Simulation summary

| compound | space group | system | theory | V/N [Å3/atom] |
|---|---|---|---|---|
| ordered Cs0.25K0.25Na0.5Au | Pmmm | m/n superlattice, m = 2, n = 2 | MACE-MPA-0 (machine-learned potential) | 29.2 |